Relaxed structures from a DFT study of SiH2Cl2 adsorbed on Co/Si-terminated CoSi(100) precovered with 1.3 iPr-amd per nm²

They can include metastable forms and reference structures, such as a clean host or a free molecule. Learned potentials proposed many of the starting structures, and made any amorphous part.

A slab (C16Cl2Co64H36N4Si65), relaxed in rev-vdW-DF2 with the first 64 atoms held:
187
Lattice="12.4992 0 0 0 12.4992 0 0 0 27.5" pbc="T T F"
Co 0 2.219 6
Co 6.25 2.219 6
Co 3.125 5.344 6
Co 9.374 5.344 6
Co 0 8.469 6
Co 6.25 8.469 6
Co 3.125 11.594 6
Co 9.374 11.594 6
Si 0.983 0 6.055
Si 7.232 0 6.055
Si 4.107 3.125 6.055
Si 10.357 3.125 6.055
Si 0.983 6.25 6.055
Si 7.232 6.25 6.055
Si 4.107 9.374 6.055
Si 10.357 9.374 6.055
Si 4.687 0.58 6.874
Si 10.937 0.58 6.874
Co 2.468 1.562 6.929
Co 8.718 1.562 6.929
Si 1.562 3.704 6.874
Si 7.812 3.704 6.874
Co 5.593 4.687 6.929
Co 11.842 4.687 6.929
Si 4.687 6.829 6.874
Si 10.937 6.829 6.874
Co 2.468 7.812 6.929
Co 8.718 7.812 6.929
Si 1.562 9.954 6.874
Si 7.812 9.954 6.874
Co 5.593 10.937 6.929
Co 11.842 10.937 6.929
Co 4.687 2.468 8.21
Co 10.937 2.468 8.21
Co 1.562 5.593 8.21
Co 7.812 5.593 8.21
Co 4.687 8.718 8.21
Co 10.937 8.718 8.21
Co 1.562 11.842 8.21
Co 7.812 11.842 8.21
Si 0.58 1.562 8.264
Si 6.829 1.562 8.264
Si 3.704 4.687 8.264
Si 9.954 4.687 8.264
Si 0.58 7.812 8.264
Si 6.829 7.812 8.264
Si 3.704 10.937 8.264
Si 9.954 10.937 8.264
Co 5.344 0 9.138
Co 11.594 0 9.138
Si 3.125 0.983 9.084
Si 9.374 0.983 9.084
Co 2.219 3.125 9.138
Co 8.469 3.125 9.138
Si 0 4.107 9.084
Si 6.25 4.107 9.084
Co 5.344 6.25 9.138
Co 11.594 6.25 9.138
Si 3.125 7.232 9.084
Si 9.374 7.232 9.084
Co 2.219 9.374 9.138
Co 8.469 9.374 9.138
Si 0 10.357 9.084
Si 6.25 10.357 9.084
Co 0.029 2.224 10.421
Co 6.266 2.225 10.425
Co 3.142 5.342 10.428
Co 9.378 5.334 10.41
Co 0.009 8.456 10.426
Co 6.258 8.47 10.422
Co 3.138 11.596 10.427
Co 9.391 11.595 10.422
Si 7.234 0.005 10.489
Si 4.113 3.119 10.497
Si 10.368 3.119 10.471
Si 7.222 6.248 10.472
Si 0.995 6.251 10.503
Si 4.103 9.368 10.489
Si 10.358 9.373 10.487
Si 0.994 12.496 10.497
Si 4.717 0.558 11.333
Si 10.945 0.563 11.297
Co 2.506 1.515 11.343
Co 8.725 1.551 11.334
Si 1.593 3.703 11.289
Si 7.819 3.682 11.314
Co 11.853 4.699 11.331
Si 4.697 6.806 11.337
Si 10.937 6.819 11.303
Co 2.487 7.773 11.347
Co 8.717 7.782 11.282
Si 7.822 9.938 11.29
Si 1.561 9.957 11.285
Co 5.593 10.931 11.331
Co 11.853 10.915 11.299
Co 5.59 4.69 11.351
Co 4.727 2.46 12.604
Co 10.995 2.479 12.571
Co 1.621 5.617 12.636
Co 7.839 5.607 12.578
Co 4.698 8.708 12.592
Co 10.949 8.696 12.605
Co 7.863 11.838 12.591
Co 1.627 11.882 12.633
Si 9.95 4.646 12.707
Si 0.602 1.527 12.787
Si 0.566 7.747 12.818
Si 6.818 7.757 12.832
Si 6.862 1.514 12.863
Si 3.731 4.675 12.883
Si 3.726 10.92 12.85
Si 9.983 10.9 12.863
Co 2.153 9.332 13.349
Co 2.211 3.066 13.364
Si 0.11 4.019 13.424
Si 6.338 4.001 13.445
Si 9.385 7.189 13.428
Co 8.446 9.3 13.4
Si 6.335 10.234 13.421
Si 0.062 10.327 13.43
Co 11.58 12.451 13.415
Si 9.475 0.925 13.46
Co 8.503 3.06 13.503
Si 3.318 0.916 13.63
Co 5.371 6.113 13.605
Co 11.55 6.09 13.61
Si 3.265 7.206 13.629
Co 5.403 12.35 13.553
H 12.002 6.686 14.946
H 1.758 2.308 15.134
H 1.722 8.713 15.099
H 7.365 12.045 15.315
N 3.197 7.329 15.449
N 5.399 0.051 15.482
N 3.268 0.956 15.457
Si 10.769 5.425 15.538
H 7.209 5.633 15.514
N 5.273 6.306 15.54
Cl 9.288 3.683 15.632
H 3.864 9.921 15.745
H 0.684 0.304 15.982
C 2.221 1.83 16.047
C 2.321 8.398 16.004
C 4.357 0.52 16.149
C 4.222 6.796 16.175
H 6.203 10.035 16.17
C 6.674 12.164 16.162
H 5.96 3.734 16.286
C 6.47 5.839 16.303
H 3.666 3.408 16.405
H 9.927 6.353 16.352
H 7.232 1.734 16.518
H 7.332 7.812 16.49
C 3.077 9.651 16.464
H 2.37 10.494 16.522
C 1.065 1.063 16.685
H 1.992 3.815 16.84
H 0.875 6.953 16.764
C 6.634 10.794 16.843
H 0.246 1.758 16.923
C 2.745 3.016 16.861
C 7.309 0.761 17.023
C 6.263 4.501 17.02
C 1.249 7.956 17.003
H 0.402 8.659 16.955
H 8.382 0.537 17.137
Cl 12.024 4.62 17.056
C 7.113 6.951 17.14
H 7.664 10.48 17.075
H 7.214 4.176 17.464
H 8.069 6.585 17.543
H 3.531 9.531 17.46
H 1.358 0.553 17.615
C 4.328 0.577 17.657
C 4.027 6.731 17.671
H 5.502 4.522 17.811
H 6.062 10.776 17.782
H 2.938 2.77 17.915
H 3.112 6.154 17.872
H 3.302 0.506 18.027
H 6.883 0.848 18.032
H 4.761 1.516 18.028
H 6.507 7.305 17.984
H 1.617 7.957 18.039
H 3.89 7.728 18.107
H 4.901 12.251 18.086
H 4.854 6.251 18.188

A slab (C16Cl2Co64H36N4Si65), relaxed in rev-vdW-DF2 with the first 64 atoms held:
187
Lattice="12.4992 0 0 0 12.4992 0 0 0 27.5" pbc="T T F"
Co 0 2.219 6
Co 6.25 2.219 6
Co 3.125 5.344 6
Co 9.374 5.344 6
Co 0 8.469 6
Co 6.25 8.469 6
Co 3.125 11.594 6
Co 9.374 11.594 6
Si 0.983 0 6.055
Si 7.232 0 6.055
Si 4.107 3.125 6.055
Si 10.357 3.125 6.055
Si 0.983 6.25 6.055
Si 7.232 6.25 6.055
Si 4.107 9.374 6.055
Si 10.357 9.374 6.055
Si 4.687 0.58 6.874
Si 10.937 0.58 6.874
Co 2.468 1.562 6.929
Co 8.718 1.562 6.929
Si 1.562 3.704 6.874
Si 7.812 3.704 6.874
Co 5.593 4.687 6.929
Co 11.842 4.687 6.929
Si 4.687 6.829 6.874
Si 10.937 6.829 6.874
Co 2.468 7.812 6.929
Co 8.718 7.812 6.929
Si 1.562 9.954 6.874
Si 7.812 9.954 6.874
Co 5.593 10.937 6.929
Co 11.842 10.937 6.929
Co 4.687 2.468 8.21
Co 10.937 2.468 8.21
Co 1.562 5.593 8.21
Co 7.812 5.593 8.21
Co 4.687 8.718 8.21
Co 10.937 8.718 8.21
Co 1.562 11.842 8.21
Co 7.812 11.842 8.21
Si 0.58 1.562 8.264
Si 6.829 1.562 8.264
Si 3.704 4.687 8.264
Si 9.954 4.687 8.264
Si 0.58 7.812 8.264
Si 6.829 7.812 8.264
Si 3.704 10.937 8.264
Si 9.954 10.937 8.264
Co 5.344 0 9.138
Co 11.594 0 9.138
Si 3.125 0.983 9.084
Si 9.374 0.983 9.084
Co 2.219 3.125 9.138
Co 8.469 3.125 9.138
Si 0 4.107 9.084
Si 6.25 4.107 9.084
Co 5.344 6.25 9.138
Co 11.594 6.25 9.138
Si 3.125 7.232 9.084
Si 9.374 7.232 9.084
Co 2.219 9.374 9.138
Co 8.469 9.374 9.138
Si 0 10.357 9.084
Si 6.25 10.357 9.084
Co 0.017 2.221 10.424
Co 6.254 2.211 10.413
Co 9.395 5.346 10.423
Co 3.132 5.356 10.424
Co 0.013 8.468 10.43
Co 6.27 8.468 10.423
Co 3.137 11.584 10.426
Co 9.407 11.595 10.421
Si 4.102 3.122 10.478
Si 10.363 3.134 10.485
Si 0.979 6.26 10.492
Si 7.243 6.25 10.485
Si 4.106 9.38 10.487
Si 10.366 9.355 10.51
Si 0.984 12.477 10.497
Si 7.245 12.494 10.47
Si 4.688 0.562 11.319
Si 10.967 0.565 11.295
Co 2.485 1.523 11.302
Co 8.719 1.574 11.333
Si 1.58 3.692 11.292
Si 7.817 3.696 11.299
Co 5.594 4.668 11.277
Co 11.845 4.69 11.334
Si 4.694 6.824 11.291
Si 10.954 6.808 11.349
Co 8.751 7.761 11.344
Si 1.575 9.924 11.344
Si 7.834 9.94 11.284
Co 5.602 10.935 11.319
Co 2.464 7.809 11.352
Co 11.868 10.886 11.352
Co 4.716 2.498 12.594
Co 10.96 2.484 12.593
Co 1.593 5.599 12.604
Co 7.85 5.563 12.586
Co 4.734 8.734 12.586
Co 10.979 8.7 12.636
Co 1.597 11.823 12.612
Co 7.878 11.862 12.57
Si 6.824 1.526 12.711
Si 0.615 1.531 12.832
Si 6.862 7.792 12.792
Si 3.728 10.908 12.837
Si 9.999 10.899 12.837
Si 9.949 4.64 12.851
Si 3.724 4.675 12.855
Si 0.576 7.762 12.884
Si 9.478 0.895 13.428
Co 2.219 3.056 13.398
Si 0.097 3.994 13.414
Si 6.267 4.093 13.418
Co 5.342 6.207 13.393
Co 8.46 9.34 13.367
Si 6.353 10.306 13.424
Co 11.602 12.455 13.389
Si 3.205 0.925 13.461
Si 3.23 7.151 13.455
Co 5.376 12.443 13.507
Co 8.431 2.974 13.613
Co 11.578 6.086 13.59
Si 9.477 7.168 13.639
Co 2.253 9.253 13.564
Si 0.124 10.257 13.658
H 8.851 3.628 14.927
H 7.235 7.274 15.126
H 11.995 0.326 15.276
H 4.293 9.304 15.256
N 9.205 6.887 15.436
H 10.589 10.746 15.384
Si 7.543 2.385 15.527
H 0.779 5.334 15.47
N 11.376 6.079 15.523
N 2.284 9.576 15.475
N 0.051 10.201 15.506
Cl 6.227 0.555 15.659
H 8.273 9.364 15.932
C 7.883 7.226 16.019
H 6.519 3.292 16.135
C 3.625 9.436 16.12
C 11.389 10.884 16.132
H 11.712 3.515 16.227
C 10.257 6.409 16.155
C 1.222 9.963 16.163
C 11.64 12.387 16.246
C 0.049 5.526 16.269
H 3.591 7.272 16.341
H 3.816 11.6 16.261
H 10.73 0.426 16.54
H 7.533 5.147 16.579
H 0.997 7.436 16.56
C 7.839 8.625 16.631
H 6.136 6.212 16.767
H 6.793 8.919 16.809
C 4.133 10.706 16.817
H 5.233 10.694 16.816
C 12.28 4.162 16.916
C 7.228 6.152 16.896
H 12.442 0.127 16.964
C 3.797 8.165 16.952
H 0.743 3.668 17.122
Cl 8.732 1.965 17.24
C 0.77 6.54 17.156
H 4.841 8.102 17.293
H 10.796 9.201 17.39
C 10.804 10.3 17.423
H 1.725 6.101 17.482
H 9.763 10.646 17.497
C 10.082 6.238 17.644
H 8.376 8.696 17.588
C 1.247 10.098 17.665
H 3.154 8.125 17.842
H 11.722 4.218 17.86
H 9.551 5.297 17.853
H 3.816 10.816 17.863
H 7.441 6.263 17.968
H 0.995 11.118 17.982
H 0.228 6.849 18.06
H 9.492 7.058 18.066
H 0.514 9.414 18.107
H 2.219 9.847 18.078
H 11.035 6.203 18.166
H 11.316 10.632 18.334

A slab (C16Cl2Co64H36N4Si65), relaxed in rev-vdW-DF2 with the first 64 atoms held:
187
Lattice="12.4992 0 0 0 12.4992 0 0 0 27.5" pbc="T T F"
Co 0 2.219 6
Co 6.25 2.219 6
Co 3.125 5.344 6
Co 9.374 5.344 6
Co 0 8.469 6
Co 6.25 8.469 6
Co 3.125 11.594 6
Co 9.374 11.594 6
Si 0.983 0 6.055
Si 7.232 0 6.055
Si 4.107 3.125 6.055
Si 10.357 3.125 6.055
Si 0.983 6.25 6.055
Si 7.232 6.25 6.055
Si 4.107 9.374 6.055
Si 10.357 9.374 6.055
Si 4.687 0.58 6.874
Si 10.937 0.58 6.874
Co 2.468 1.562 6.929
Co 8.718 1.562 6.929
Si 1.562 3.704 6.874
Si 7.812 3.704 6.874
Co 5.593 4.687 6.929
Co 11.842 4.687 6.929
Si 4.687 6.829 6.874
Si 10.937 6.829 6.874
Co 2.468 7.812 6.929
Co 8.718 7.812 6.929
Si 1.562 9.954 6.874
Si 7.812 9.954 6.874
Co 5.593 10.937 6.929
Co 11.842 10.937 6.929
Co 4.687 2.468 8.21
Co 10.937 2.468 8.21
Co 1.562 5.593 8.21
Co 7.812 5.593 8.21
Co 4.687 8.718 8.21
Co 10.937 8.718 8.21
Co 1.562 11.842 8.21
Co 7.812 11.842 8.21
Si 0.58 1.562 8.264
Si 6.829 1.562 8.264
Si 3.704 4.687 8.264
Si 9.954 4.687 8.264
Si 0.58 7.812 8.264
Si 6.829 7.812 8.264
Si 3.704 10.937 8.264
Si 9.954 10.937 8.264
Co 5.344 0 9.138
Co 11.594 0 9.138
Si 3.125 0.983 9.084
Si 9.374 0.983 9.084
Co 2.219 3.125 9.138
Co 8.469 3.125 9.138
Si 0 4.107 9.084
Si 6.25 4.107 9.084
Co 5.344 6.25 9.138
Co 11.594 6.25 9.138
Si 3.125 7.232 9.084
Si 9.374 7.232 9.084
Co 2.219 9.374 9.138
Co 8.469 9.374 9.138
Si 0 10.357 9.084
Si 6.25 10.357 9.084
Co 0.017 2.217 10.428
Co 6.253 2.209 10.41
Co 3.133 5.346 10.422
Co 9.383 5.331 10.426
Co 0.013 8.471 10.427
Co 6.266 8.47 10.422
Co 3.142 11.6 10.425
Co 9.403 11.599 10.421
Si 4.098 3.123 10.473
Si 10.37 3.127 10.503
Si 0.978 6.244 10.49
Si 7.233 6.248 10.487
Si 4.11 9.38 10.489
Si 10.368 9.371 10.498
Si 0.988 12.493 10.497
Si 7.244 12.494 10.471
Si 4.694 0.558 11.314
Si 10.967 0.578 11.29
Co 8.729 1.574 11.331
Si 1.573 3.681 11.338
Si 7.812 3.695 11.303
Co 11.861 4.649 11.347
Co 5.593 4.657 11.282
Si 4.697 6.814 11.29
Si 10.935 6.833 11.285
Co 2.469 7.806 11.331
Co 8.728 7.79 11.299
Si 1.592 9.933 11.333
Si 7.82 9.937 11.297
Co 5.6 10.926 11.333
Co 11.88 10.889 11.343
Co 2.465 1.566 11.351
Co 4.715 2.482 12.579
Co 10.996 2.492 12.636
Co 1.573 5.583 12.592
Co 7.825 5.572 12.605
Co 4.739 8.713 12.59
Co 11.003 8.758 12.634
Co 1.602 11.835 12.603
Co 7.871 11.854 12.571
Si 6.826 1.522 12.707
Si 3.693 4.632 12.832
Si 9.941 4.623 12.819
Si 9.976 10.902 12.787
Si 0.607 1.55 12.882
Si 0.602 7.796 12.851
Si 6.859 7.775 12.863
Si 3.738 10.889 12.862
Co 11.528 6.208 13.349
Si 3.215 0.876 13.445
Si 9.485 0.894 13.424
Si 6.26 4.065 13.427
Co 5.321 6.176 13.4
Si 3.211 7.109 13.421
Si 9.438 7.202 13.43
Co 8.455 9.326 13.415
Co 11.586 12.441 13.364
Si 6.35 10.3 13.46
Co 5.379 12.436 13.503
Co 2.246 2.988 13.606
Co 8.426 2.967 13.609
Si 0.14 4.081 13.629
Co 2.28 9.225 13.552
Si 0.196 10.29 13.631
H 8.878 3.566 14.944
H 11.111 5.608 15.097
H 11.13 11.677 15.133
H 4.246 8.918 15.308
N 0.069 4.202 15.448
Si 7.644 2.306 15.538
H 4.082 2.514 15.52
N 2.143 3.174 15.543
N 2.282 9.432 15.48
N 0.152 10.337 15.458
Cl 6.169 0.559 15.633
H 0.773 6.784 15.741
C 11.707 5.285 16.002
H 10.076 9.677 16.014
C 11.604 11.213 16.047
C 1.244 9.907 16.149
C 1.089 3.663 16.175
H 3.091 6.916 16.177
C 3.559 9.045 16.158
H 2.838 0.598 16.268
C 3.338 2.705 16.307
H 6.795 3.234 16.346
H 0.537 0.31 16.367
H 4.173 4.688 16.532
C 12.483 6.525 16.461
H 11.79 7.38 16.523
H 4.129 11.114 16.497
C 10.457 10.448 16.703
H 11.366 0.703 16.825
H 10.233 3.868 16.762
C 3.518 7.679 16.847
C 12.128 12.412 16.842
H 9.635 11.141 16.936
C 3.136 1.36 17.009
C 10.627 4.863 17
H 9.794 5.583 16.952
C 4.204 10.144 17.009
Cl 8.9 1.516 17.062
H 4.548 7.369 17.085
H 5.276 9.915 17.118
C 3.969 3.81 17.164
H 4.088 1.035 17.452
H 0.44 6.395 17.455
H 4.932 3.449 17.554
H 10.758 9.953 17.64
C 0.886 3.589 17.67
C 1.226 9.98 17.657
H 2.374 1.369 17.799
H 2.941 7.666 17.783
H 12.45 3.044 17.862
H 12.341 12.178 17.894
H 3.362 4.136 18.019
H 10.994 4.858 18.037
H 0.202 9.916 18.035
H 3.783 10.241 18.018
H 1.663 10.923 18.013
H 0.784 4.586 18.116
H 1.801 9.159 18.09
H 1.693 3.075 18.185

A slab (C16Cl2Co64H36N4Si65), relaxed in rev-vdW-DF2 with the first 64 atoms held:
187
Lattice="12.4992 0 0 0 12.4992 0 0 0 27.5" pbc="T T F"
Co 0 2.219 6
Co 6.25 2.219 6
Co 3.125 5.344 6
Co 9.374 5.344 6
Co 0 8.469 6
Co 6.25 8.469 6
Co 3.125 11.594 6
Co 9.374 11.594 6
Si 0.983 0 6.055
Si 7.232 0 6.055
Si 4.107 3.125 6.055
Si 10.357 3.125 6.055
Si 0.983 6.25 6.055
Si 7.232 6.25 6.055
Si 4.107 9.374 6.055
Si 10.357 9.374 6.055
Si 4.687 0.58 6.874
Si 10.937 0.58 6.874
Co 2.468 1.562 6.929
Co 8.718 1.562 6.929
Si 1.562 3.704 6.874
Si 7.812 3.704 6.874
Co 5.593 4.687 6.929
Co 11.842 4.687 6.929
Si 4.687 6.829 6.874
Si 10.937 6.829 6.874
Co 2.468 7.812 6.929
Co 8.718 7.812 6.929
Si 1.562 9.954 6.874
Si 7.812 9.954 6.874
Co 5.593 10.937 6.929
Co 11.842 10.937 6.929
Co 4.687 2.468 8.21
Co 10.937 2.468 8.21
Co 1.562 5.593 8.21
Co 7.812 5.593 8.21
Co 4.687 8.718 8.21
Co 10.937 8.718 8.21
Co 1.562 11.842 8.21
Co 7.812 11.842 8.21
Si 0.58 1.562 8.264
Si 6.829 1.562 8.264
Si 3.704 4.687 8.264
Si 9.954 4.687 8.264
Si 0.58 7.812 8.264
Si 6.829 7.812 8.264
Si 3.704 10.937 8.264
Si 9.954 10.937 8.264
Co 5.344 0 9.138
Co 11.594 0 9.138
Si 3.125 0.983 9.084
Si 9.374 0.983 9.084
Co 2.219 3.125 9.138
Co 8.469 3.125 9.138
Si 0 4.107 9.084
Si 6.25 4.107 9.084
Co 5.344 6.25 9.138
Co 11.594 6.25 9.138
Si 3.125 7.232 9.084
Si 9.374 7.232 9.084
Co 2.219 9.374 9.138
Co 8.469 9.374 9.138
Si 0 10.357 9.084
Si 6.25 10.357 9.084
Co 0.012 2.223 10.426
Co 6.261 2.215 10.427
Co 3.137 5.337 10.421
Co 9.39 5.348 10.425
Co 0.012 8.473 10.426
Co 6.263 8.464 10.426
Co 3.136 11.586 10.421
Co 9.39 11.598 10.425
Si 7.24 0.001 10.495
Si 4.108 3.123 10.492
Si 10.357 3.122 10.496
Si 0.981 6.245 10.484
Si 7.24 6.25 10.496
Si 4.109 9.371 10.489
Si 10.357 9.372 10.495
Si 0.98 12.496 10.484
Si 4.689 0.57 11.299
Si 10.953 0.565 11.334
Co 2.483 1.523 11.303
Co 8.742 1.526 11.334
Si 1.575 3.685 11.297
Si 7.821 3.711 11.285
Co 5.611 4.666 11.303
Co 11.843 4.688 11.342
Si 4.69 6.818 11.3
Si 10.953 6.813 11.333
Co 2.484 7.773 11.303
Co 8.743 7.775 11.335
Si 1.574 9.935 11.297
Si 7.822 9.958 11.284
Co 5.612 10.915 11.3
Co 11.842 10.939 11.342
Co 4.726 2.491 12.611
Co 10.953 2.465 12.605
Co 1.608 5.591 12.593
Co 7.878 5.638 12.624
Co 4.728 8.741 12.606
Co 10.953 8.715 12.604
Co 1.604 11.841 12.594
Co 7.878 11.886 12.621
Si 0.584 1.511 12.814
Si 6.851 1.553 12.797
Si 0.586 7.762 12.809
Si 6.852 7.802 12.798
Si 3.727 10.913 12.838
Si 3.729 4.662 12.855
Si 9.989 4.69 12.859
Si 9.988 10.939 12.857
Co 8.461 3.105 13.348
Co 8.463 9.352 13.348
Co 2.205 3.046 13.4
Si 0.084 4.001 13.448
Si 6.351 4.081 13.444
Co 5.337 6.201 13.406
Co 2.205 9.298 13.401
Si 0.082 10.25 13.447
Si 6.354 10.328 13.438
Co 5.336 12.448 13.402
Si 3.219 0.929 13.464
Si 3.223 7.181 13.463
Si 9.496 0.936 13.624
Co 11.624 6.137 13.562
Si 9.503 7.184 13.629
Co 11.618 12.386 13.567
H 7.399 1.322 15.226
H 7.428 7.606 15.24
H 1.068 5.917 15.296
H 1.026 12.08 15.338
N 11.576 0.173 15.481
N 9.366 0.864 15.455
N 11.601 6.431 15.474
N 9.387 7.112 15.461
C 10.517 0.616 16.142
C 8.072 1.208 16.094
C 0.408 6.15 16.144
C 10.542 6.864 16.142
C 8.098 7.464 16.107
H 1.06 8.217 16.144
H 1.084 1.883 16.204
H 8.567 3.321 16.174
H 7.405 5.423 16.243
C 0.358 12.338 16.172
H 8.657 9.561 16.252
H 7.409 11.658 16.267
H 12.392 4.061 16.408
H 12.235 10.277 16.41
Cl 4.08 10.181 16.503
C 8.037 2.574 16.789
C 1.081 7.348 16.82
C 8.083 8.817 16.829
C 7.452 0.061 16.894
C 1.069 1.004 16.869
H 6.99 2.903 16.881
C 7.461 6.312 16.887
H 7.043 9.174 16.887
H 2.118 0.712 17.045
C 0.374 4.868 16.983
H 2.14 7.096 16.996
C 0.24 11.057 17.004
H 6.418 0.334 17.162
H 1.405 4.552 17.207
H 6.434 6.595 17.167
H 1.246 10.688 17.254
C 10.568 0.952 17.612
C 10.594 7.176 17.617
H 10.82 2.019 17.729
H 0.638 1.301 17.834
H 8.478 2.577 17.796
H 7.994 6.04 17.81
H 0.645 7.64 17.785
H 10.816 8.247 17.755
H 7.983 12.313 17.825
H 12.338 4.97 17.938
H 8.484 8.782 17.852
H 12.181 11.181 17.944
H 11.32 0.368 18.141
H 9.605 0.785 18.099
H 11.367 6.603 18.129
H 9.639 6.971 18.105
Si 4.285 10.031 18.538
H 5.54 10.709 18.947
Cl 4.423 8.051 19.094
H 3.084 10.608 19.19

A slab (C16Cl2Co64H36N4Si65), relaxed in rev-vdW-DF2 with the first 64 atoms held:
187
Lattice="12.4992 0 0 0 12.4992 0 0 0 30" pbc="T T F"
Co 0 2.219 6
Co 6.25 2.219 6
Co 3.125 5.344 6
Co 9.374 5.344 6
Co 0 8.469 6
Co 6.25 8.469 6
Co 3.125 11.594 6
Co 9.374 11.594 6
Si 0.983 0 6.055
Si 7.232 0 6.055
Si 4.107 3.125 6.055
Si 10.357 3.125 6.055
Si 0.983 6.25 6.055
Si 7.232 6.25 6.055
Si 4.107 9.374 6.055
Si 10.357 9.374 6.055
Si 4.687 0.58 6.874
Si 10.937 0.58 6.874
Co 2.468 1.562 6.929
Co 8.718 1.562 6.929
Si 1.562 3.704 6.874
Si 7.812 3.704 6.874
Co 5.593 4.687 6.929
Co 11.842 4.687 6.929
Si 4.687 6.829 6.874
Si 10.937 6.829 6.874
Co 2.468 7.812 6.929
Co 8.718 7.812 6.929
Si 1.562 9.954 6.874
Si 7.812 9.954 6.874
Co 5.593 10.937 6.929
Co 11.842 10.937 6.929
Co 4.687 2.468 8.21
Co 10.937 2.468 8.21
Co 1.562 5.593 8.21
Co 7.812 5.593 8.21
Co 4.687 8.718 8.21
Co 10.937 8.718 8.21
Co 1.562 11.842 8.21
Co 7.812 11.842 8.21
Si 0.58 1.562 8.264
Si 6.829 1.562 8.264
Si 3.704 4.687 8.264
Si 9.954 4.687 8.264
Si 0.58 7.812 8.264
Si 6.829 7.812 8.264
Si 3.704 10.937 8.264
Si 9.954 10.937 8.264
Co 5.344 0 9.139
Co 11.594 0 9.139
Si 3.125 0.983 9.084
Si 9.374 0.983 9.084
Co 2.219 3.125 9.139
Co 8.469 3.125 9.139
Si 0 4.107 9.084
Si 6.25 4.107 9.084
Co 5.344 6.25 9.139
Co 11.594 6.25 9.139
Si 3.125 7.232 9.084
Si 9.374 7.232 9.084
Co 2.219 9.374 9.139
Co 8.469 9.374 9.139
Si 0 10.357 9.084
Si 6.25 10.357 9.084
Co 0.01 2.215 10.427
Co 6.262 2.222 10.424
Co 3.138 5.349 10.43
Co 9.386 5.338 10.42
Co 0.011 8.464 10.427
Co 6.262 8.472 10.424
Co 3.14 11.598 10.43
Co 9.386 11.588 10.421
Si 0.992 -0.001 10.499
Si 4.107 3.123 10.491
Si 10.357 3.124 10.49
Si 7.23 6.245 10.484
Si 0.991 6.25 10.501
Si 4.107 9.371 10.491
Si 10.358 9.374 10.49
Si 7.231 12.495 10.483
Si 4.711 0.562 11.33
Si 10.935 0.571 11.301
Co 2.496 1.526 11.344
Co 8.733 1.523 11.303
Si 1.569 3.715 11.29
Si 7.826 3.683 11.294
Co 5.593 4.687 11.338
Co 11.857 4.673 11.3
Si 4.708 6.812 11.332
Si 10.936 6.821 11.301
Co 2.495 7.776 11.343
Co 8.732 7.772 11.303
Si 7.826 9.932 11.294
Si 1.569 9.963 11.289
Co 5.595 10.937 11.338
Co 11.858 10.922 11.3
Co 4.707 2.465 12.596
Co 10.973 2.498 12.611
Co 1.631 5.645 12.64
Co 7.857 5.588 12.591
Co 4.708 8.717 12.597
Co 10.973 8.747 12.61
Co 7.859 11.837 12.591
Co 1.632 11.892 12.635
Si 0.586 1.548 12.77
Si 6.839 1.503 12.824
Si 0.589 7.797 12.783
Si 6.84 7.755 12.822
Si 3.734 4.679 12.86
Si 9.977 4.668 12.854
Si 3.735 10.926 12.856
Si 9.979 10.917 12.854
Co 8.455 3.047 13.398
Co 2.188 3.093 13.354
Si 6.335 3.988 13.434
Si 0.083 4.098 13.44
Co 11.579 6.21 13.413
Co 2.19 9.343 13.355
Co 8.456 9.296 13.397
Si 6.338 10.24 13.435
Si 0.086 10.345 13.439
Co 11.581 12.46 13.413
Si 9.466 0.935 13.467
Si 9.465 7.182 13.466
Si 3.296 0.931 13.615
Co 5.387 6.119 13.559
Si 3.294 7.194 13.627
Co 5.385 12.365 13.564
H 1.649 2.262 15.086
H 1.576 8.383 15.151
H 7.3 5.728 15.348
N 3.227 1.012 15.445
H 7.297 12.007 15.353
N 5.353 0.103 15.493
N 5.353 6.322 15.489
N 3.223 7.223 15.457
H 0.68 0.234 15.989
C 2.134 1.842 16.012
C 4.317 0.602 16.15
C 2.141 8.046 16.058
H 3.408 9.819 16.114
C 6.617 5.937 16.184
C 4.294 6.755 16.155
H 7.366 7.963 16.248
C 6.607 12.188 16.19
H 3.445 3.551 16.323
H 6.056 3.846 16.338
H 0.811 6.354 16.342
H 6.005 10.101 16.251
H 7.311 1.726 16.435
C 1.019 1.03 16.671
C 2.607 9.357 16.712
H 1.761 10.062 16.737
C 2.567 3.085 16.797
H 1.745 3.818 16.767
H 0.161 1.687 16.885
C 7.283 7.101 16.927
C 1.121 7.26 16.884
C 6.486 10.842 16.91
C 7.291 0.788 17.01
C 6.536 4.619 16.962
H 0.225 7.88 17.047
H 8.336 0.489 17.188
H 7.556 4.272 17.19
H 8.305 6.803 17.214
H 7.493 10.467 17.152
H 1.332 0.565 17.618
C 4.29 0.736 17.654
C 4.176 6.671 17.657
H 2.963 9.238 17.746
H 6.758 7.428 17.835
H 5.91 10.884 17.847
H 2.788 2.882 17.854
H 5.982 4.683 17.91
H 3.446 5.884 17.904
H 1.507 6.967 17.871
H 3.268 0.632 18.029
H 6.831 0.982 17.988
H 4.668 1.719 17.971
H 5.117 6.416 18.137
H 3.815 7.608 18.091
H 4.905 12.47 18.131
Cl 0.096 4.238 19.617
Cl 3.319 4.214 20.602
Si 1.377 4.587 21.18
H 1.278 6.018 21.559
H 1.043 3.664 22.292
